Calculated properties

crystal & space group & method & remark & result \\
\hline
CaZnSi2N4 & I-4 & GW (G0W0 from HSE06) & - & calculated direct band gap 4.981 eV \\
Nb2Pd3 & Immm, No. 71 & GGA-PBEsol & without LO-TO splitting & highest optical phonon frequency at Γ 213 cm^-1 \\